{"formula": "Cl-covered Si(001)-2×1", "case": "neutral In atom on Si's site, 2.36 nm² cell", "xc": "HSE06-D3(BJ)//r2SCAN+rVV10", "remark": "r2SCAN+rVV10 missed its lab check; its electronic state is in doubt", "segregation energy from layer 9 to the surface layer, negative if favorable [eV]": -0.48, "segregation energy to the 2nd atomic layer from the 9th (negative = energetically favored) [eV]": -0.15, "E_seg, 9th → 3rd layer, between dimer rows (negative if favorable) [eV]": -0.30, "segregation energy to the 3rd atomic layer from the 9th, under a dimer row (negative = energetically favored) [eV]": 0.12, "ΔE_seg (L9 → L4, trough site between dimer rows), <0 favourable [eV]": -0.21, "segregation energy from layer 9 to layer 4 (beneath a dimer row), negative if favorable [eV]": 0.15}
{"formula": "H/Ge(001)-(2×1)", "case": "neutral Sn atom on Ge's site, lateral cell area of 1.28 nm²", "xc": "RPBE//r2SCAN+rVV10", "remark": "r2SCAN+rVV10 missed its lab check", "segregation energy from layer 9 to the surface layer, negative if favorable [eV]": -0.10, "segregation energy to the 2nd atomic layer from the 9th (negative = energetically favored) [eV]": -0.08, "E_seg, 9th → 3rd layer, between dimer rows (negative if favorable) [eV]": -0.18, "segregation energy to the 3rd atomic layer from the 9th, under a dimer row (negative = energetically favored) [eV]": 0.08, "ΔE_seg (L9 → L4, trough site between dimer rows), <0 favourable [eV]": -0.12, "segregation energy from layer 9 to layer 4 (beneath a dimer row), negative if favorable [eV]": 0.10}
{"formula": "Cl/Si(001)-(2×1)", "case": "neutral S atom on Si's site, lateral cell area of 2.36 nm²", "xc": "RPBE//r2SCAN+rVV10", "remark": "r2SCAN+rVV10 missed its lab check; includes a rearrangement of the surface; other bonds change too", "segregation energy from layer 9 to the surface layer, negative if favorable [eV]": -1.02}
{"formula": "clean Ge(001)-2×1, strained by −3.0% in its plane", "case": "neutral As atom on Ge's site, 1.20 nm² cell", "xc": "rev-vdW-DF2//r2SCAN+rVV10", "remark": "r2SCAN+rVV10 missed its lab check", "segregation energy from layer 9 to the surface layer, negative if favorable [eV]": -1.38, "segregation energy to the 2nd atomic layer from the 9th (negative = energetically favored) [eV]": -0.45, "E_seg, 9th → 3rd layer, between dimer rows (negative if favorable) [eV]": -0.15, "segregation energy to the 3rd atomic layer from the 9th, under a dimer row (negative = energetically favored) [eV]": -0.43, "ΔE_seg (L9 → L4, trough site between dimer rows), <0 favourable [eV]": -0.18, "segregation energy from layer 9 to layer 4 (beneath a dimer row), negative if favorable [eV]": -0.35}
{"formula": "Cl/Si(001)-(2×1)", "case": "neutral Sb atom on Si's site, lateral cell area of 2.36 nm²", "xc": "rev-vdW-DF2//r2SCAN+rVV10", "remark": "r2SCAN+rVV10 missed its lab check", "segregation energy from layer 9 to the surface layer, negative if favorable [eV]": 0.21, "segregation energy to the 2nd atomic layer from the 9th (negative = energetically favored) [eV]": -0.07, "E_seg, 9th → 3rd layer, between dimer rows (negative if favorable) [eV]": -0.04, "segregation energy to the 3rd atomic layer from the 9th, under a dimer row (negative = energetically favored) [eV]": 0.05, "ΔE_seg (L9 → L4, trough site between dimer rows), <0 favourable [eV]": -0.09, "segregation energy from layer 9 to layer 4 (beneath a dimer row), negative if favorable [eV]": 0.09}
{"formula": "hydrogen-covered silicon (001)-2×1 surface with its in-plane lattice parameter changed by −1.5%", "case": "neutral Ge atom on Si's site, lateral cell area of 2.29 nm²", "xc": "r2SCAN+rVV10", "remark": "this method missed its lab check", "segregation energy from layer 9 to the surface layer, negative if favorable [eV]": 0.08, "segregation energy to the 2nd atomic layer from the 9th (negative = energetically favored) [eV]": -0.02, "E_seg, 9th → 3rd layer, between dimer rows (negative if favorable) [eV]": -0.02, "segregation energy to the 3rd atomic layer from the 9th, under a dimer row (negative = energetically favored) [eV]": 0.02, "ΔE_seg (L9 → L4, trough site between dimer rows), <0 favourable [eV]": -0.03, "segregation energy from layer 9 to layer 4 (beneath a dimer row), negative if favorable [eV]": 0.03}
{"formula": "clean Si(001)-2×1, calculated in a cell of four dimers", "case": "neutral Sn atom on Si's site, 1.18 nm² cell", "xc": "r2SCAN+rVV10", "remark": "this method missed its lab check", "segregation energy from layer 9 to the surface layer, negative if favorable [eV]": -0.98, "segregation energy to the 2nd atomic layer from the 9th (negative = energetically favored) [eV]": -0.29, "E_seg, 9th → 3rd layer, between dimer rows (negative if favorable) [eV]": -0.33, "segregation energy to the 3rd atomic layer from the 9th, under a dimer row (negative = energetically favored) [eV]": -0.13, "ΔE_seg (L9 → L4, trough site between dimer rows), <0 favourable [eV]": -0.23, "segregation energy from layer 9 to layer 4 (beneath a dimer row), negative if favorable [eV]": 0.14}
{"formula": "clean (001) surface of germanium with 2×1 periodicity", "case": "neutral P atom on Ge's site, lateral cell area of 1.28 nm²", "xc": "RPBE//r2SCAN+rVV10", "remark": "r2SCAN+rVV10 missed its lab check", "segregation energy from layer 9 to the surface layer, negative if favorable [eV]": -0.60, "segregation energy to the 2nd atomic layer from the 9th (negative = energetically favored) [eV]": -0.49, "E_seg, 9th → 3rd layer, between dimer rows (negative if favorable) [eV]": -0.11, "segregation energy to the 3rd atomic layer from the 9th, under a dimer row (negative = energetically favored) [eV]": -0.56, "ΔE_seg (L9 → L4, trough site between dimer rows), <0 favourable [eV]": -0.12, "segregation energy from layer 9 to layer 4 (beneath a dimer row), negative if favorable [eV]": -0.44}